Computed values

At the r²SCAN level, MnTiN₂ (I4₁/amd) shows a maximum atomic magnetic moment μ_max of 3.45 μB, a saturation magnetic polarisation Js of 1.13 T, an absolute spin polarisation at the Fermi level of 13 % and an E(lowest non-FM order) − E(FM) of 10 meV per magnetic atom.
At the r²SCAN level, ZrFe5 (P6/mmm) shows an average volume per atom of 13.9 Å3/atom.
At the HSE level, KAgH2 (I-42d) shows an E_f of -0.09 eV per atom.
At the r²SCAN level, TiTaCo₆ (Amm2) shows a mass per unit volume of 10.09 g/cm³, an atomisation energy per atom of 5.22 eV per atom and a total DOS at the Fermi energy of 0.505 per eV per atom.